We ran r2SCAN on orthorhombic Hf2ZnGa3 in Cmmm and found that its interband ε2 (0.5 eV) is 28, its interband ε2 (0.75 eV) is 20, its interband ε2 (1 eV) is 22, its interband ε2 (1.25 eV) is 22, its interband ε2 (1.5 eV) is 22 and its interband ε2 (2 eV) is 21.

We ran r²SCAN shifted to the HSE06 gap on BPSe4 in I-4 and found that its refractive index at long wavelengths is 2.67, its electronic permittivity is 7.11, its refractive index at 589 nm is 2.88, its birefringence at long wavelengths is 0.137, its birefringence at 589 nm is 0.149 and its onset of direct absorption at 1 per μm is 2.77 eV.

We ran r2SCAN on monoclinic Cs3NpO4(OH)2·3H2O in C2/c and found that its elastic constant (C44) is 9.3 GPa, its elastic constant (C55) is 11.1 GPa, its elastic constant (C66) is 11.8 GPa, its elastic constant (C15) is 4.5 GPa, its elastic constant (C25) is -0.3 GPa and its elastic constant (C35) is 7.3 GPa.

We ran r2SCAN on Pr2Ru2O7 in Fd-3m and found that its elastic constant (C11) is 299 GPa, its elastic constant (C12) is 147 GPa and its elastic constant (C44) is 87.7 GPa.

We ran r²SCAN+rVV10 on orthorhombic La5CoSb2 in Pbam and found that its resistivity times mean free path along worst axis is 72.8 ×10⁻¹⁶ Ω m².

When orthorhombic lithium orthoplumbate in Cmcm is calculated with r²SCAN shifted to the HSE06 gap, the refractive index at 589 nm (along a) is 2.07, the refractive index at 589 nm (along b) is 1.97 and the refractive index at 589 nm (along c) is 2.01.

When tetragonal Ag5ZnIn in P4/mmm is calculated with r2SCAN, the volume is 18 Å³/atom.

We ran r2SCAN on cubic Sm3Ni6Ga2 in Im-3m and found that its bulk modulus is 103 GPa.

When AgNp4O12 in P-1 is calculated with r2SCAN, the volume is 16 Å³/atom.

We ran r2SCAN on CsTaN2 in I-42d and found that its electron density of states mass is 0.77 m_e, its effective density of conduction states at 300 K is 1.7e+19 per cm³, its distance to the next conduction band is 0.14 eV, its hole mass is 0.76 m_e, its hole density of states mass is 2.0 m_e and its effective density of valence states at 300 K is 7.2e+19 per cm³.

We ran r2SCAN on orthorhombic V6CrPt in Amm2 and found that its nearest neighbours (V–Cr) is 2.50 Å, its nearest neighbours (V–V) is 2.53 Å and its nearest neighbours (V–Pt) is 2.62 Å.

When TlLaCu2F8 in I422 is calculated with r2SCAN, the site moments (Cu) is 0.76 μB and the site moments (F) is 0.06 μB.